First-principles data

The (11-20) surface of Co4Cu3 in R-3m (3.7 Å film) was studied in MEAM (force field), where its γ$_{surf}$ equals 1.81 J/m^2.